We ran revPBE on Nb6CN5 (P2/m) and found that its energy of formation is -0.99 eV/atom.
We ran DFT-PBEsol on MoNbN2 (Imm2) and found that its volume is 10.3 Å³/atom.
We ran DFT-PBEsol on TlCsF2 (P4/mmm) and found that its mean electron mass is 0.43 m_e.
We ran MACE-MPA-0 (machine-learned potential) on NbZrPb2O6 (Pmm2) and found that its volume is 14.8 Å³/atom.